First-principles data

monoclinic magnesium zinc cadmium telluride Mg2ZnCdTe4 in Pm, No. 6, under biaxial strain of -2.4% in the (001) plane
functional: DFT (PBEsol)
εs: 9.4

NaO2Cl in C2/c, +0.5% uniaxial strain along [001]
functional: DFT (r2SCAN)
εs: 4.5

K2RhO2F in P-3m1
functional: DFT (PBEsol)
εs: 8.4

K2TeO3 in Cc
functional: DFT (PBEsol)
εs: 7.2

LiNbO3-type ZnGeO3 in R3c, +5.4% shear strain between [1-100] and [11-20]
functional: DFT (r2SCAN)
εs: 18.4

monoclinic ZnMg4S2SeTe2 in Cm, No. 8
functional: DFT (r2SCAN)
εs: 7.8

monoclinic Ga2Li2Se3S in C2, No. 5
functional: DFT (r2SCAN)
εs: 7.9

pyrochlore calcium pyrotantalate
functional: DFT (PBEsol)
remark: doubtful: two programs disagree under PBEsol
εs: 62.7
lab value: Ca2Ta2O7 (monoclinic weberite polytype): static permittivity 22.6 (ceramic, microwave frequency, corrected for porosity)

rhombohedral VCu3S3Se in R3m, No. 160, +0.75% strain applied along the [11-20] axis
functional: DFT (r2SCAN)
εs: 7.4

trigonal calcium cadmium antimonide CaCd2Sb2 in P-3m1, No. 164, pressure: 6 GPa
functional: DFT (r2SCAN)
remark: doubtful
εs: 18.9

zinc-blende aluminium phosphide in F-43m, No. 216
functional: r2SCAN+D3(BJ)-ATM
εs: 9.4
lab value: static permittivity 9.8 (zincblende, 298 K)

monoclinic cadmium orthosilicate (Cd2SiO4) in C2/m, No. 12
functional: DFT (r2SCAN)
εs: 38.4

trigonal Mg4SSeTe2 in P3m1, No. 156
functional: DFT (PBEsol)
εs: 8.0

RbNa2SbO4 in I-42m
functional: DFT (r2SCAN)
εs: 6.2

Sr5SeS3Te in Cm
functional: DFT (PBEsol)
εs: 12.9

monoclinic potassium sodium indium iodide K2NaInI4 in P2/m, No. 10, +1.5% strain applied along the [010] axis
functional: DFT (r2SCAN)
εs: 9.3

half-Heusler BiCoHf in F-43m, No. 216
functional: DFT (PBEsol)
εs: 28.1

orthorhombic Al3Ga2P4As in Imm2, No. 44, under biaxial strain of +2.4% in the (010) plane
functional: DFT (r2SCAN)
εs: 10.8

monoclinic AuRbICl in Cm, No. 8, keeping the KAuICl lattice
functional: DFT (PBEsol)
εs: 3.8

Ca2AlTaO6 in R-3
functional: DFT (r2SCAN)
εs: 34.8
lab value: Ca(Al0.5Ta0.5)O3 (alloy, perovskite, P21/c): static permittivity 20 (ceramic, microwave frequency)

cubic barium strontium gold arsenide BaSrAuAs in F-43m, No. 216
functional: DFT (PBEsol)
remark: doubtful
εs: 37.6

CdSiP2 in I-42d, +2% biaxial strain in the (100) plane
functional: DFT (PBEsol)
εs: 13.7

orthorhombic K2BrCl in Cmmm, No. 65
functional: DFT (r2SCAN)
εs: 3.3

monoclinic ScInNa2SeS3 in Pm, No. 6
functional: DFT (PBEsol)
remark: doubtful
εs: 16.9